Calculated properties

compound	system	method	remark	0 K thermochemical limit for the reaction [eV]
gas-phase dissociative electron attachment e⁻ + BMe2(NiPr2) → BMe(NiPr2) + CH3⁻	-	B2GP-PLYP-D3(BJ)//ωB97X-D3(BJ)	not checked against measurements	4.17
gas-phase dissociative ionization e⁻ + PdCpH → PdH⁺ + Cp + 2 e⁻	-	PBE0-D3(BJ)//ωB97X-D3(BJ)	not checked against measurements	10.68
the gas-phase dissociative electron attachment e⁻ + PhPO3H2 → Ph + PO(OH)2⁻	parent molecule: phenylphosphonic acid	CCSD(T)//ωB97X-D3(BJ)	not checked against measurements	2.00
gas-phase dissociative electron attachment e⁻ + ScCp2(SiH3) → ScCp(SiH3)⁻ + Cp	-	ωB97M-V//ωB97X-D3(BJ)	not checked against measurements; a ground state's spin is unsure	3.82
Cr(OAc)<sub>2</sub> + rearranged OAc⁺ + 2e⁻ channel in the electron ionization of gas-phase Cr(OAc)<sub>3</sub>	-	PBE0-D3(BJ)//ωB97X-D3(BJ)	not checked against measurements	11.23
gas-phase dissociative electron attachment e⁻ + Hf(iPr)(NMe2)3 → Hf(NMe2)3⁻ + iPr	-	PBE0-D3(BJ)//ωB97X-D3(BJ)	not checked against measurements	2.80
gas-phase dissociative ionization e⁻ + Zr(OMe)4(PH3) → Zr(OMe)4 + PH3⁺ + 2 e⁻	-	B2GP-PLYP-D3(BJ)//ωB97X-D3(BJ)	not checked against measurements	9.84
gas-phase dissociative ionization e⁻ + YH(NEtMe)2 → Y(NEtMe)2 + H⁺ + 2 e⁻	-	B2GP-PLYP-D3(BJ)//ωB97X-D3(BJ)	not checked against measurements	16.55